Within DFT-r2SCAN, an O atom (neighbours Zn at 2.03 Å (which has 4 O), Zn at 2.05 Å (4 O), In at 2.16 Å (5 O), In at 2.26 Å (5 O); 2.39 Å from the defect) at interstitial H (charge 0; as H on metal; nearest metals Zn at 1.7 Å, Zn at 1.8 Å, In at 3.0 Å, Zn at 3.1 Å and Ga at 3.5 Å) in low-density amorphous InGaZnO₄ (5.24 g/cm³) (remark: a learned potential made the glass; the structure isn't a minimum in HSE06; this form is never the stable one in HSE06) is found to have an isotropic hyperfine interaction constant of the ¹⁷O nucleus of -39.1 MHz, a ¹⁷O hyperfine coupling Axx (smallest-magnitude principal value) of -16.6 MHz, an oxygen-17 principal hyperfine parameter A of intermediate magnitude of -17.0 MHz and a ¹⁷O HFC tensor principal value of greatest magnitude of -83.9 MHz. Within HSE06 on r2SCAN geometries, an O atom (neighbours Ga at 1.82 Å (which has 4 O), Zn at 1.92 Å (4 O), Zn at 1.97 Å (4 O); 2.42 Å from the defect) at interstitial H (charge 0; as H on metal; nearest metals Zn at 1.8 Å, Zn at 1.9 Å, Zn at 2.2 Å, Zn at 2.6 Å and Zn at 2.8 Å) in amorphous gallium zinc oxide with an atomic Ga:Zn ratio of 1:1 (remark: a learned potential made the glass; the structure isn't a minimum in HSE06; this form is never the stable one in HSE06) is found to have an isotropic hyperfine interaction constant of the ¹⁷O nucleus of -41.8 MHz, a ¹⁷O hyperfine coupling Axx (smallest-magnitude principal value) of -23.0 MHz, an oxygen-17 principal hyperfine parameter A of intermediate magnitude of -23.4 MHz and a ¹⁷O HFC tensor principal value of greatest magnitude of -78.9 MHz. An O atom (neighbours Ga at 1.88 Å (which has 4 O), Zn at 1.88 Å (3 O), Zn at 2.02 Å (4 O); 3.17 Å from the defect) at an O vacancy (charge +1; the missing O was bonded to 3 In and 1 Zn; nearest metals In at 2.0 Å, Zn at 2.0 Å, In at 2.4 Å, In at 2.8 Å and Zn at 3.7 Å) in In-Ga-Zn oxide (amorphous, 1:1:2 metal atomic ratio) was studied in DFT-r2SCAN (remark: not checked against measurements; a learned potential made the glass; this form is never the stable one in HSE06), where its isotropic hyperfine interaction constant of the ¹⁷O nucleus equals -50.2 MHz, its ¹⁷O hyperfine coupling Axx (smallest-magnitude principal value) equals -40.0 MHz, its oxygen-17 principal hyperfine parameter A of intermediate magnitude equals -40.2 MHz and its ¹⁷O HFC tensor principal value of greatest magnitude equals -70.4 MHz. Within LAK on r2SCAN geometries, an O atom (neighbours Ga at 1.85 Å (which has 4 O), Zn at 1.95 Å (4 O), Zn at 1.97 Å (4 O); 4.94 Å from the defect) at an O vacancy holding one H (charge 0; as H on metal; the missing O was bonded to 4 Zn; nearest metals Zn at 1.7 Å, Zn at 2.0 Å, Zn at 2.3 Å, Zn at 2.7 Å and Zn at 3.2 Å) in amorphous gallium zinc oxide with an atomic Ga:Zn ratio of 1:2 (remark: not checked against measurements; a learned potential made the glass; it may ionize in a larger cell; this form is never the stable one in HSE06) is found to have an isotropic hyperfine interaction constant of the ¹⁷O nucleus of -73.6 MHz, a ¹⁷O hyperfine coupling Axx (smallest-magnitude principal value) of -64.2 MHz, an oxygen-17 principal hyperfine parameter A of intermediate magnitude of -65.0 MHz and a ¹⁷O HFC tensor principal value of greatest magnitude of -91.5 MHz. Within LAK on r2SCAN geometries, an O atom (neighbours Ga at 1.83 Å (which has 3 O), In at 2.16 Å (5 O), In at 2.21 Å (6 O); 2.78 Å from the defect) at an O vacancy (charge +1; the missing O was bonded to 1 In, 1 Ga and 1 Zn; nearest metals Ga at 1.9 Å, In at 2.1 Å, Zn at 2.1 Å, Zn at 3.4 Å and Ga at 3.5 Å) in In-Ga-Zn oxide (amorphous, 1:2:1 metal atomic ratio) (remark: not checked against measurements; a learned potential made the glass; this form is never the stable one in HSE06) is found to have an isotropic hyperfine interaction constant of the ¹⁷O nucleus of -69.0 MHz, a ¹⁷O hyperfine coupling Axx (smallest-magnitude principal value) of -52.0 MHz, an oxygen-17 principal hyperfine parameter A of intermediate magnitude of -52.0 MHz and a ¹⁷O HFC tensor principal value of greatest magnitude of -104 MHz. An O atom (neighbours Ga at 1.87 Å (which has 3 O), Ga at 1.88 Å (5 O), Ga at 1.95 Å (5 O); 2.82 Å from the defect) at an O vacancy holding one H (charge 0; as H on metal; the missing O was bonded to 3 Ga; nearest metals Ga at 1.7 Å, Ga at 1.8 Å, Ga at 2.0 Å, Ga at 3.2 Å and Ga at 3.5 Å) in amorphous gallium zinc oxide with an atomic Ga:Zn ratio of 5:1 was studied in LAK on r2SCAN geometries (remark: not checked against measurements; a learned potential made the glass; this form is never the stable one in HSE06), where its isotropic hyperfine interaction constant of the ¹⁷O nucleus equals -78.7 MHz, its ¹⁷O hyperfine coupling Axx (smallest-magnitude principal value) equals -71.0 MHz, its oxygen-17 principal hyperfine parameter A of intermediate magnitude equals -71.1 MHz and its ¹⁷O HFC tensor principal value of greatest magnitude equals -93.8 MHz. An O atom (neighbours Zn at 1.91 Å (which has 4 O), Zn at 1.95 Å (4 O), Zn at 1.96 Å (5 O), Zn at 2.02 Å (4 O); H at 2.14 Å; 2.14 Å from the defect) at interstitial H (charge 0; as H on metal; nearest metals Zn at 1.7 Å, Zn at 2.0 Å, Zn at 2.2 Å, Zn at 2.7 Å and Zn at 2.8 Å) in amorphous indium zinc oxide with an atomic In:Zn ratio of 1:3 was studied in DFT-r2SCAN (remark: a learned potential made the glass; the structure isn't a minimum in HSE06; this form is never the stable one in HSE06), where its isotropic hyperfine interaction constant of the ¹⁷O nucleus equals -46.0 MHz, its ¹⁷O hyperfine coupling Axx (smallest-magnitude principal value) equals -31.6 MHz, its oxygen-17 principal hyperfine parameter A of intermediate magnitude equals -31.7 MHz and its ¹⁷O HFC tensor principal value of greatest magnitude equals -74.8 MHz. Within HSE06 on r2SCAN geometries, an O atom (neighbours Ga at 1.90 Å (which has 4 O), In at 2.11 Å (4 O), In at 2.17 Å (5 O); 2.44 Å from the defect) at an O vacancy (charge +1; the missing O was bonded to 3 In and 1 Zn; nearest metals In at 2.1 Å, Zn at 2.2 Å, In at 2.3 Å, In at 2.5 Å and Ga at 3.3 Å) in In-Ga-Zn oxide (amorphous, 2:1:1 metal atomic ratio) (remark: not checked against measurements; a learned potential made the glass; it may ionize in a larger cell; this form is never the stable one in HSE06) is found to have an isotropic hyperfine interaction constant of the ¹⁷O nucleus of -108 MHz, a ¹⁷O hyperfine coupling Axx (smallest-magnitude principal value) of -102 MHz, an oxygen-17 principal hyperfine parameter A of intermediate magnitude of -103 MHz and a ¹⁷O HFC tensor principal value of greatest magnitude of -118 MHz.